Simulation summary

At the B3LYP level, neutral Cu at an interstitial site in ordered Ga0.2Al0.8Sb (space group I-4) (30 atoms/cell) shows a computed largest gap near EF of 0.953 eV and a computed occupied-unoccupied gap of 0.000 eV. Experimentally, Ga0.2Al0.8Sb (alloy, F-43m) has a band gap of 1.49 eV (300 K, cast ingot, p-type 8.6e17 to 2.8e18 cm-3, optical).
At the r2SCAN meta-GGA level, the (110) surface of Ba2Mg3Pt2 (space group C2/m) (4.0 Å film) shows a mean NN distance of 2.668 Å, a height difference between the highest and lowest nuclei in the film of 3.719 Å and a minimum atomic pair distance r_min of 2.543 Å.
At the r2SCAN meta-GGA level, neutral interstitial Pb in PbSSeSn (space group P2/m) (32 atoms/cell) shows a displacement d_max of the most displaced host atom of 0.811 Å.
At the DFT (PBEsol) level, the Pd4VW(101) surface (space group P4/mmm) (10.6 Å thick film) shows a magnetization M of 0.06 μB/atom.